[DFT-r2SCAN] YNi3Ge2 (C2/m): density ρ = 7.69 g/cm^3, signed distance to the hull of all other phases (positive above) = -10 meV atom⁻¹, crystal binding energy relative to isolated atoms = 4.93 eV per atom, density of states at the Fermi level = 0.50 per eV per atom
[r2SCAN+rVV10] La2Au3Sb (Pmm2, no. 25): density ρ = 10.84 g/cm^3, signed distance to the hull of all other phases (positive above) = 66 meV atom⁻¹, crystal binding energy relative to isolated atoms = 4.72 eV per atom, density of states at the Fermi level = 0.44 per eV per atom
[r2SCAN+rVV10] KNa3Al4S6 (C2/m): density ρ = 2.23 g/cm^3, signed distance to the hull of all other phases (positive above) = 27 meV atom⁻¹, crystal binding energy relative to isolated atoms = 3.99 eV per atom
[DFT-r2SCAN] Al24TiB7N32 (P1, no. 1): density ρ = 3.25 g/cm^3, signed distance to the hull of all other phases (positive above) = 225 meV atom⁻¹, crystal binding energy relative to isolated atoms = 5.85 eV per atom
[vdW-DF3-opt2] BiInS (C2/m, no. 12): density ρ = 6.71 g/cm^3, signed distance to the hull of all other phases (positive above) = 52 meV atom⁻¹
[r2SCAN+rVV10] Lu4SiS3 (I4/mmm): density ρ = 8.51 g/cm^3, signed distance to the hull of all other phases (positive above) = -14 meV atom⁻¹, crystal binding energy relative to isolated atoms = 5.94 eV per atom, density of states at the Fermi level = 0.28 per eV per atom
[r2SCAN+U] BaV10O17 (C2/c, no. 15): density ρ = 5.03 g/cm^3, signed distance to the hull of all other phases (positive above) = -3 meV atom⁻¹
[r2SCAN+rVV10] α-germanium(IV) nitride: density ρ = 5.27 g/cm^3, signed distance to the hull of all other phases (positive above) = -199 meV atom⁻¹, crystal binding energy relative to isolated atoms = 4.71 eV per atom [experiment: density 5.25 g/cm³ (α)]
[r2SCAN+U+rVV10] CoMo3Sb4O4F36 (P1, no. 1): density ρ = 3.92 g/cm^3, signed distance to the hull of all other phases (positive above) = 101 meV atom⁻¹
[DFT-PBEsol] Ni12Pt2Si7 (P-6, no. 174): density ρ = 9.12 g/cm^3, signed distance to the hull of all other phases (positive above) = 51 meV atom⁻¹, density of states at the Fermi level = 0.49 per eV per atom
[DFT-r2SCAN] TaMnSi (P-62m): density ρ = 10.40 g/cm^3, signed distance to the hull of all other phases (positive above) = 24 meV atom⁻¹, crystal binding energy relative to isolated atoms = 5.84 eV per atom, density of states at the Fermi level = 0.50 per eV per atom
[DFT-r2SCAN] BaAg3Te3 (P6_3/m, no. 176): density ρ = 5.82 g/cm^3, signed distance to the hull of all other phases (positive above) = 75 meV atom⁻¹, crystal binding energy relative to isolated atoms = 3.11 eV per atom, density of states at the Fermi level = 0.54 per eV per atom
[DFT-r2SCAN] Gd7ScNb8O32 (C2, no. 5): density ρ = 6.66 g/cm^3, signed distance to the hull of all other phases (positive above) = 11 meV atom⁻¹, crystal binding energy relative to isolated atoms = 7.03 eV per atom
[DFT-r2SCAN] GaIr2O6 (P321, no. 150): density ρ = 9.95 g/cm^3, signed distance to the hull of all other phases (positive above) = 72 meV atom⁻¹, crystal binding energy relative to isolated atoms = 4.94 eV per atom, density of states at the Fermi level = 0.47 per eV per atom
[r2SCAN+rVV10] Ti5Rh6In (P2/m): density ρ = 9.03 g/cm^3, signed distance to the hull of all other phases (positive above) = 11 meV atom⁻¹, crystal binding energy relative to isolated atoms = 5.97 eV per atom, density of states at the Fermi level = 0.47 per eV per atom
[r2SCAN+rVV10] Y4CI5 (C2/m, no. 12): density ρ = 5.48 g/cm^3, signed distance to the hull of all other phases (positive above) = -13 meV atom⁻¹, crystal binding energy relative to isolated atoms = 4.56 eV per atom, density of states at the Fermi level = 0.44 per eV per atom
[DFT-r2SCAN] V4Ga2N (I4_1/amd, no. 141): density ρ = 6.68 g/cm^3, signed distance to the hull of all other phases (positive above) = 66 meV atom⁻¹, crystal binding energy relative to isolated atoms = 4.74 eV per atom, density of states at the Fermi level = 0.45 per eV per atom
[DFT-r2SCAN] Rb2TiSi6O15 (Cc): density ρ = 3.04 g/cm^3, signed distance to the hull of all other phases (positive above) = -4 meV atom⁻¹, crystal binding energy relative to isolated atoms = 6.19 eV per atom
[DFT-r2SCAN] Ba3Sc4O9 (R-3, no. 148): density ρ = 5.30 g/cm^3, crystal binding energy relative to isolated atoms = 6.51 eV per atom
[DFT-r2SCAN] BaAgO2 (P4/mmm, no. 123): density ρ = 6.87 g/cm^3, signed distance to the hull of all other phases (positive above) = -16 meV atom⁻¹, crystal binding energy relative to isolated atoms = 4.25 eV per atom, density of states at the Fermi level = 0.15 per eV per atom
[DFT-HSE06] Sm2Bi2Ti3O12 (I4/mmm, no. 139): density ρ = 7.49 g/cm^3, signed distance to the hull of all other phases (positive above) = 40 meV atom⁻¹
[DFT-r2SCAN] FeB-type thorium monosilicide: density ρ = 8.86 g/cm^3, signed distance to the hull of all other phases (positive above) = -29 meV atom⁻¹, crystal binding energy relative to isolated atoms = 6.02 eV per atom, density of states at the Fermi level = 0.55 per eV per atom [experiment: density 9.03 g/cm³ (B27, calculated from lattice constants, X-ray)]
[DFT-r2SCAN] W3Ir29 (Pm-3m, no. 221), non-spin-polarized: density ρ = 22.21 g/cm^3, crystal binding energy relative to isolated atoms = 7.31 eV per atom, density of states at the Fermi level = 0.77 per eV per atom
[DFT-r2SCAN] beta-cristobalite silicon dioxide (Fd-3m, no. 227): density ρ = 1.97 g/cm^3, signed distance to the hull of all other phases (positive above) = 25 meV atom⁻¹, crystal binding energy relative to isolated atoms = 6.45 eV per atom [experiment: density 2.2 g/cm³ (β-cristobalite); SiO2 (quartz, P3121): cohesive energy 1851 kJ/mol (0 K)]
[DFT-r2SCAN] Zr2CdAl (P4/mmm, no. 123): density ρ = 6.61 g/cm^3, signed distance to the hull of all other phases (positive above) = 17 meV atom⁻¹, crystal binding energy relative to isolated atoms = 4.35 eV per atom, density of states at the Fermi level = 0.71 per eV per atom
[DFT-r2SCAN] Nd2Ni5Rh5 (Pmmm): density ρ = 9.89 g/cm^3, signed distance to the hull of all other phases (positive above) = 12 meV atom⁻¹, density of states at the Fermi level = 0.93 per eV per atom
[DFT-r2SCAN] Ba5Bi2O2 (P4/mmm, no. 123): density ρ = 6.08 g/cm^3, signed distance to the hull of all other phases (positive above) = 38 meV atom⁻¹, crystal binding energy relative to isolated atoms = 4.17 eV per atom
[DFT-r2SCAN] Ca2Cu12Zn5 (R-3m, no. 166): density ρ = 7.24 g/cm^3, signed distance to the hull of all other phases (positive above) = 28 meV atom⁻¹, crystal binding energy relative to isolated atoms = 3.18 eV per atom, density of states at the Fermi level = 0.35 per eV per atom
[DFT-r2SCAN] PdAu3 (I4/mmm, no. 139): density ρ = 17.21 g/cm^3, signed distance to the hull of all other phases (positive above) = -1 meV atom⁻¹, crystal binding energy relative to isolated atoms = 3.68 eV per atom, density of states at the Fermi level = 0.30 per eV per atom
[r2SCAN+rVV10] Zn4BeS5 (I-4m2, no. 119): density ρ = 3.91 g/cm^3, signed distance to the hull of all other phases (positive above) = 21 meV atom⁻¹, crystal binding energy relative to isolated atoms = 3.61 eV per atom
[DFT-r2SCAN] Au8VO4(AsO4)7 (C2, no. 5): density ρ = 5.94 g/cm^3, signed distance to the hull of all other phases (positive above) = 5 meV atom⁻¹, crystal binding energy relative to isolated atoms = 3.82 eV per atom
[rev-vdW-DF2] ZnSnF4 (C2, no. 5): density ρ = 4.90 g/cm^3, signed distance to the hull of all other phases (positive above) = 33 meV atom⁻¹